Simulation summary

Na4SnO3 (Cc), -0.8% biaxial strain in the (100) plane; GLLB-SC; hole mass (harmonic mean over directions) 2.114 m_e
SnHfSrBaO₆ (Pmmm, No. 47); r²SCAN+rVV10 (remark: doubtful); hole mass (harmonic mean over directions) 1.190 m_e
Mo₂BiCsO₈ (P-3m1, No. 164), at the lattice parameters of CsInMo₂O₈; SCAN (remark: doubtful); hole mass (harmonic mean over directions) 1.747 m_e
Sr2AlNbO6 (P4/mmm), -3% biaxial strain in the (100) plane, other dimensions held; PW91 (remark: doubtful); hole mass (harmonic mean over directions) 1.222 m_e
ordered GaSe₀.₇₅S₀.₂₅ (P3m1, No. 156), (0001) in-plane biaxial strain of +2%; PBE+D3(BJ); hole mass (harmonic mean over directions) 0.196 m_e; energy relative to the unstrained cell 6.174 meV/atom; mean in-plane stress, positive in tension 2.136 GPa
ScPb2VO6 (Amm2); DFT (PBEsol); hole mass (harmonic mean over directions) 0.458 m_e
TaNbO5 (Pm), -0.75% uniaxial strain along [100]; GLLB-SC (remark: doubtful); hole mass (harmonic mean over directions) 2.332 m_e
ordered BiIn₀.₅Ga₀.₅O₃ (P-6m2, No. 187), under 3 GPa; DFT (PBEsol); hole mass (harmonic mean over directions) 1.305 m_e